rSCAN run on Zr6C2PN (space group R3) (remark: doubtful: it includes the strain energy of another functional's geometry) finished: mixing energy relative to Zr3CN and Zr3CP in the R3c structure = 15.66 meV atom⁻¹